Formula  Case  Functional  Remark  ΔE<sub>B</sub>(Zn 1s, initial state) with respect to the pristine-film Zn average [eV]  Zn 1s binding energy shift in the initial-state approximation, relative to the same atom without the defect [eV]
amorphous Ga-Zn oxide (Ga:Zn = 1:5)  Zn atom (bonded to 3 O; to 4 O without the defect; 1.65 Å from the defect) at an O vacancy (charge 0; the missing O was bonded to 1 Ga and 2 Zn; nearest metals Zn at 1.6 Å, Zn at 1.6 Å, Ga at 1.6 Å, Zn at 3.2 Å and Zn at 3.4 Å)  r²SCAN  not checked against measurements; a learned potential made the glass; with the core hole its sign may differ  1.04  0.59
non-crystalline In-Zn oxide of metal composition In:Zn = 2:1  Zn atom (bonded to 4 O; 3.67 Å from the defect) at an O vacancy holding one H (charge -1; as H on metal; the missing O was bonded to 2 In and 2 Zn; nearest metals Zn at 1.8 Å, In at 1.8 Å, Zn at 2.3 Å, In at 2.3 Å and Zn at 3.3 Å)  r²SCAN  not checked against measurements; a learned potential made the glass; the structure isn't a minimum in HSE06; it may ionize in a larger cell; metals trap two of the electrons, and in HSE06 such forms are almost never as stable as charge +1; without the cell's charged background, about 0.2 eV higher per unit of positive charge; with the core hole its sign may differ  0.23  -0.08
amorphous oxide with a metal composition of In:Ga:Zn = 2:3:1  Zn atom (bonded to 3 O; to 4 O without the defect; 2.85 Å from the defect) at an O vacancy holding one H (charge +1; as H on metal; the missing O was bonded to 2 Ga and 1 Zn; nearest metals Ga at 1.7 Å, Zn at 2.2 Å, Ga at 2.2 Å, Zn at 2.8 Å and Ga at 3.2 Å)  r²SCAN  not checked against measurements; a learned potential made the glass; includes a lasting rearrangement of the glass; without the cell's charged background, about 0.2 eV higher per unit of positive charge; with the core hole its sign may differ  0.13  0.23
amorphous Ga-Zn oxide (Ga:Zn = 1:2)  Zn atom (bonded to 4 O; 2.71 Å from the defect) at an O vacancy holding one H (charge -1; as H on metal; the missing O was bonded to 2 Ga and 1 Zn; nearest metals Zn at 1.8 Å, Ga at 1.9 Å, Ga at 2.1 Å, Zn at 2.7 Å and Ga at 3.4 Å)  r²SCAN  not checked against measurements; a learned potential made the glass; metals trap two of the electrons, and in HSE06 such forms are almost never as stable as charge +1; without the cell's charged background, about 0.2 eV higher per unit of positive charge; with the core hole its sign may differ  0.00  0.12
non-crystalline In-Zn oxide of metal composition In:Zn = 1:5  Zn atom (bonded to 4 O; 3.04 Å from the defect) at an O vacancy with one H 3.5 Å away (charge -1; as H on metal; the missing O was bonded to 1 In and 3 Zn; the metals nearest to the vacant site are In at 1.6 Å, Zn at 1.9 Å, Zn at 2.6 Å, Zn at 2.6 Å and Zn at 3.0 Å)  r²SCAN  not checked against measurements; a learned potential made the glass; metals trap two of the electrons, and in HSE06 such forms are almost never as stable as charge +1; includes a lasting rearrangement of the glass; without the cell's charged background, about 0.2 eV higher per unit of positive charge; with the core hole its sign may differ  0.51  0.03
non-crystalline In-Zn oxide of metal composition In:Zn = 1:2  Zn atom (bonded to 4 O; to 5 O without the defect; 3.95 Å from the defect) at an O vacancy holding one H (charge -1; as H on metal; the missing O was bonded to 2 In and 2 Zn; nearest metals Zn at 1.9 Å, In at 2.1 Å, Zn at 2.4 Å, In at 2.5 Å and Zn at 2.9 Å)  r²SCAN  not checked against measurements; a learned potential made the glass; it may ionize in a larger cell; metals trap two of the electrons, and in HSE06 such forms are almost never as stable as charge +1; includes a lasting rearrangement of the glass; without the cell's charged background, about 0.2 eV higher per unit of positive charge; with the core hole its sign may differ  -0.28  -0.04
amorphous oxide with a metal composition of In:Ga:Zn = 1:3:6  Zn atom (bonded to 4 O; 3.76 Å from the defect) at two interstitial H from a split H2 (charge 0; as one H on metal and a hydroxyl; the metals nearest to either H are Zn at 1.7 Å, Zn at 1.8 Å, Ga at 2.3 Å, Zn at 2.5 Å and In at 2.7 Å)  r²SCAN  not checked against measurements; a learned potential made the glass; with the core hole its sign may differ  -0.07  -0.04
amorphous oxide with a metal composition of In:Ga:Zn = 1:1:2  Zn atom (bonded to 5 O; 2.92 Å from the defect) at an O vacancy holding one H (charge +1; as H on metal; the missing O was bonded to 1 In, 1 Ga and 2 Zn; nearest metals Ga at 1.8 Å, Zn at 2.2 Å, In at 2.5 Å, Zn at 2.9 Å and Ga at 3.2 Å)  r²SCAN  not checked against measurements; a learned potential made the glass; without the cell's charged background, about 0.2 eV higher per unit of positive charge; with the core hole its sign may differ  0.04  -0.10
amorphous In-Ga-Zn oxide (In:Ga:Zn = 2:1:3)  Zn atom (bonded to 4 O; 2.92 Å from the defect) at an O vacancy holding one H (charge +1; as H on metal; the missing O was bonded to 2 In, 1 Ga and 1 Zn; nearest metals Ga at 1.7 Å, In at 2.2 Å, In at 2.5 Å, Zn at 2.5 Å and Ga at 3.2 Å)  r²SCAN  not checked against measurements; a learned potential made the glass; without the cell's charged background, about 0.2 eV higher per unit of positive charge; with the core hole its sign may differ  0.35  0.05
non-crystalline In-Zn oxide of metal composition In:Zn = 1:1  Zn atom (bonded to 3 O; 3.78 Å from the defect) at an O vacancy (charge 0; the missing O was bonded to 1 In and 2 Zn; nearest metals Zn at 1.7 Å, In at 1.8 Å, Zn at 2.3 Å, Zn at 3.4 Å and Zn at 3.5 Å)  r²SCAN  not checked against measurements; a learned potential made the glass; the structure isn't a minimum in HSE06; with the core hole its sign may differ  0.54  -0.06
amorphous oxide with a metal composition of In:Ga:Zn = 2:1:2  Zn atom (bonded to 4 O; 3.98 Å from the defect) at an O vacancy (charge +2; the missing O was bonded to 1 In, 1 Ga and 1 Zn; nearest metals Ga at 1.9 Å, Zn at 2.0 Å, In at 2.6 Å, Ga at 3.3 Å and Ga at 3.3 Å)  r²SCAN  not checked against measurements; a learned potential made the glass; includes a lasting rearrangement of the glass; without the cell's charged background, about 0.2 eV higher per unit of positive charge; with the core hole its sign may differ  -0.14  0.01
amorphous oxide with a metal composition of In:Ga:Zn = 5:1:6  Zn atom (with a share of the trapped electrons; neighbours O at 1.93, 2.02 and 2.14 Å; nearest metal Zn at 2.36 Å; 4.3 Å from the defect) at interstitial H (charge -1; as a hydroxyl; nearest metals Zn at 2.3 Å, In at 2.5 Å, Ga at 2.8 Å, In at 3.0 Å and Zn at 3.2 Å)  r²SCAN  not checked against measurements; a learned potential made the glass; it may ionize in a larger cell; metals trap two of the electrons, and in HSE06 such forms are almost never as stable as charge +1; includes a lasting rearrangement of the glass; without the cell's charged background, about 0.2 eV higher per unit of positive charge; with the core hole its sign may differ  0.48  0.48
amorphous InGaZnO<sub>4</sub> generated with a cooling rate of 3 K/ps  Zn atom (bonded to 4 O; to 5 O without the defect; 3.70 Å from the defect) at an O vacancy holding two H (charge 0; as two H on metals; the missing O was bonded to 2 In and 2 Zn; nearest metals In at 2.0 Å, Zn at 2.0 Å, Zn at 2.2 Å, In at 2.7 Å and Ga at 3.3 Å)  r²SCAN  not checked against measurements; a learned potential made the glass; with the core hole its sign may differ  0.15  0.31
non-crystalline In-Zn oxide of metal composition In:Zn = 1:3  Zn atom (bonded to 4 O; to 5 O without the defect; 3.85 Å from the defect) at an O vacancy (charge +2; the missing O was bonded to 4 Zn; nearest metals Zn at 1.5 Å, Zn at 1.9 Å, Zn at 2.8 Å, Zn at 2.9 Å and Zn at 3.0 Å)  r²SCAN  not checked against measurements; a learned potential made the glass; includes a lasting rearrangement of the glass; without the cell's charged background, about 0.2 eV higher per unit of positive charge; with the core hole its sign may differ  0.61  0.44
non-crystalline Ga-Zn oxide of metal composition Ga:Zn = 1:1  Zn atom (bonded to 4 O; 3.32 Å from the defect) at interstitial H (charge -1; as H on metal; nearest metals Zn at 1.6 Å, Zn at 1.8 Å, Ga at 3.1 Å, Ga at 3.2 Å and Zn at 3.3 Å)  r²SCAN  not checked against measurements; a learned potential made the glass; usually not the lowest form at this charge; without the cell's charged background, about 0.2 eV higher per unit of positive charge; with the core hole its sign may differ  -0.09  0.47
amorphous oxide with a metal composition of In:Ga:Zn = 1:1:4  Zn atom (with a share of the trapped electrons; neighbours O at 2.02, 2.04 and 2.08 Å; nearest metal Ga at 2.56 Å; 1.73 Å from the defect) at an O vacancy (charge 0; the missing O was bonded to 1 Ga and 2 Zn; nearest metals Ga at 1.5 Å, Zn at 1.7 Å, Zn at 2.2 Å, Zn at 3.1 Å and Zn at 3.2 Å)  r²SCAN  not checked against measurements; a learned potential made the glass; with the core hole its sign may differ  0.67  0.76
non-crystalline Ga-Zn oxide of metal composition Ga:Zn = 2:1  Zn atom (bonded to 3 O; 3.69 Å from the defect) at interstitial H (charge -1; as a hydroxyl; nearest metals Ga at 2.4 Å, Ga at 2.6 Å, Ga at 2.8 Å, Ga at 2.9 Å and Ga at 3.1 Å)  r²SCAN  not checked against measurements; a learned potential made the glass; metals trap two of the electrons; without the cell's charged background, about 0.2 eV higher per unit of positive charge; with the core hole its sign may differ  1.20  0.00